Computed values

According to r²SCAN, the (11-20) surface of Ga2AlAs3 [P3m1] (6.0 Å film) has an electron affinity of 4.83 eV.
According to PBE+D3, a slab cut parallel to the (001) plane of CsI (~12 Å thick, outermost Cs replaced by K) has an electron affinity of 2.13 eV.
At the DFT-LDA level, the (11-20) surface of InAlSb2 [R3m] (6.8 Å film) shows an electron affinity of 4.65 eV.
At the GGA-PBEsol level, a (1 0 0) slab of Ge3Si [P-4m2, #115] (5.9-Å-thick slab passivated with hydrogen) shows an electron affinity of 3.24 eV.
According to r²SCAN+rVV10, a (1 1 0) slab of NaCl-type LuN (10.1 Å slab) has an electron affinity of 2.28 eV.
At the r²SCAN level, a (1 0 0) slab of Y4SeSTe4 [Imm2, #44] (8.9 Å slab) shows an electron affinity of 3.47 eV.
At the HSE level, a sheet of Sb2Se2Te (remark: doubtful) shows an electron affinity of 4.03 eV.
At the r²SCAN+D3(BJ)-ATM level, a (1 0 0) slab of BaScO2I [Cmcm, #63] (9.1 Å slab) shows an electron affinity of 3.92 eV.